Computed values

crystal	symmetry	case	functional	length of lattice vector a [angstrom]	cell length c [angstrom]	mass density [g/cm3]	nearest-neighbor distance averaged over all atoms [angstrom]	shortest Al–X distance (X in the first shell) [angstrom]	maximum first-shell bond length around aluminum [angstrom]
InAl5AsSb5	P3m1	at 3 GPa	hybrid DFT (HSE06)	4.288	20.96	4.645	2.592	2.423	2.629